DFT results

EV93 predicts that a sheet of Mo2Se3Te [P2/m] (2 layers) has an ionization energy of 4.3 eV.
SevenNet-l3i5 (machine-learned potential) gives RuLaBa2S2O4 [I4/mmm, #139] (remark: not the ground state) a formation energy of -1.9 eV per atom.
optB88-vdW predicts that the (101) surface of Nb3Pd2 [I4/mmm] (11.0 Å film) (remark: doubtful: it includes the strain energy of another functional's geometry) has a surface energy of 2.4 J/m².
vdW-DF-cx gives a FeRuZrSc(110) slab [F-43m, #216] (11.1 Å thick layer) a calculated band gap of 0.0 eV.
HSE06 predicts that Ge substituting for B in GaAlBN3 [P21] (1 in 6) has a calculated widest gap near the Fermi level of 3.148 eV, a calculated gap between filled and empty levels of 0.830 eV, a net spin moment of the cell of 1 μB and a largest spin moment on one atom of 0.138 μB.
r²SCAN+SOC gives the Bi_Sn defect (next to 1 Ge and 3 Sn) in Sn5Ge7 [P3, #143] (1-in-15 replacement) (remark: doubtful: it includes the strain energy of another functional's geometry) a substitution energy of 0.7 eV.
PBEsol gives the N_O defect (site 2 of 4) in monoclinic BaLiPO4 (1-in-24 replacement) a substitution energy of 5.3 eV.
r2SCAN predicts that RhIrNb2 [P4/mmm, #123] has a lattice constant a of 4.039 Å and a lattice constant c of 3.858 Å.
rVV10 predicts that ordered SnSe1.5Te0.5 [Pmn2_1, #31] (remark: doubtful: it relaxed to a cell whose proportions differ from the given one's by over 8%) has a bulk modulus of 37 GPa.
r2SCAN predicts that Sn3Si3C4Ge2 [Cm] has a formation energy of 0.5 eV per atom.
PBEsol gives the Ti_Ta^0 defect in Mo4NbTa2Ti [R-3m, #166] (32-atom supercell, referenced to the pure elements) a formation energy of 0.4 eV.
MACE-MPA-0 (machine-learned potential) predicts that BiLaO4 [C2/c, #15] has a bulk modulus of 108 GPa.
vdW-DF-C09 gives a neutral H vacancy in Ba2SeH2 [P-3m1] (30-atom cell) (remark: doubtful: a missing or small moment may come from starting with too little spin, or none) a net spin moment of the cell of 0.000 μB and a largest spin moment on one atom of 0.000 μB.
r²SCAN+rVV10 predicts that a sheet of ordered W0.5Mo0.5O3 [Pm, #6] (2L) (remark: doubtful) has an ionization energy of 8.0 eV.
PET-OMat-S (machine-learned potential) predicts that CdCaCs2I6 [P-3m1, #164] has a volume of 47 Å³ per atom.
SCAN predicts that YSeF [P-6m2] has a formation energy of -3.2 eV per atom.